First-principles data

Crystal	Case	Method	Remark	Shortest axis of the pseudocubic unit cell [angstrom]	Median of the three pseudocubic lattice parameters [angstrom]	Longest cell edge in the pseudocubic setting [angstrom]
La-doped antipolar orthorhombic Pbca Hf₀.₅Zr₀.₅O₂ with 12.5% La on the cation sites and 3.12% charge-compensating O vacancies on the O sites	zero stress, one Hf₁₄Zr₁₄La₄O₆₂ special quasirandom structure (SQS)	r²SCAN	not checked against measurements	5.093	5.175	5.305